Calculated properties

TiNb₃Ga₂ in Cmmm, orthorhombic
functional: r²SCAN
electrons per atom (filled shells, Ga 4p): 2.3
band centre from the Fermi level (filled shells, Ga 4p): -2.73 eV

Nb₅B₂S₂ in Cmce, orthorhombic
functional: r²SCAN
states at the Fermi level per eV per atom of its element (Nb 4d): 0.75
states at the Fermi level per eV per atom of its element (B 2p): 0.083
states at the Fermi level per eV per atom of its element (S 3p): 0.094

Sr₃Ni₄As₄ in Immm, orthorhombic
functional: r²SCAN
volume: 19.4 Å³/atom

CsHg₂S₂Cl in Pmmn, orthorhombic
functional: r²SCAN+rVV10
quadrupole coupling size (Cl): 1.91 MHz
highest NQR line (Cl): 1.03 MHz